Q: What does r2SCAN give for a regular In-O bond near the interface of amorphous SiO2 on amorphous InGaZnO4 (model 2) (0.4 Å into the amorphous SiO2 from interface 1, total charge 0, reaction: among the atoms of In-O + H2, a step that breaks H-H and forms In-H and O-H) (remark: one path at one site in one model; a more direct path may be much lower; not checked against measurements)?
A: The apparent reaction barrier measured from the isolated neutral site and gaseous H2 is 1.69 eV.

Task: estimate the DD-PBE0 result for an interstitial O2 in amorphous InGaZnO_x (In:Ga:Zn = 2:1:2) (void-adjacent site whose q = 0 configuration is triplet O2 bound end-on to Zn, O–Zn = 2.44 Å, distal O not metal-bound) (remark: a learned potential made the glass; not checked against measurements, and a related check on crystals missed; one site in one model; includes a lasting rearrangement of the glass).
Answer: charge-state transition level (0/2−) under the CBM 0.81 eV, charge-state transition level (0/−) under the CBM 1.09 eV and charge-state transition level (−/2−) under the CBM 0.54 eV

Q: What does LAK on r2SCAN geometries give for an O atom (bonded to 1 In and 2 Ga; 3.24 Å from the defect) at an O vacancy holding one H (charge -1; as H on metal; the missing O was bonded to 4 In; nearest metals In at 2.0 Å, In at 2.1 Å, In at 2.2 Å, In at 2.8 Å and Ga at 3.3 Å) in amorphous In-Ga oxide (In:Ga = 1:2) (remark: such values missed their lab check; a learned potential made the glass; metals trap two of the electrons, and in HSE06 such forms are almost never as stable as charge +1)?
A: The electric quadrupole coupling constant C_Q of the O-17 nucleus is 4.88 MHz.

Task: estimate the HSE06 on r2SCAN geometries result for an H atom (neighbours Zn at 1.66 Å (which has 4 O), In at 2.01 Å (4 O); nearest O at 2.61 and 2.62 Å) at interstitial H (charge -1; as H on metal; nearest metals Zn at 1.7 Å, In at 2.0 Å, Zn at 2.4 Å, Ga at 3.2 Å and In at 3.2 Å) in amorphous InGaZnO_x (In/Ga/Zn molar ratio 4/2/3) (remark: such values missed their lab check, which had only other elements; a learned potential made the glass; usually not the lowest form at this charge).
Answer: NQCC C_Q for ²H 0.061 MHz and quadrupole asymmetry parameter η 0.12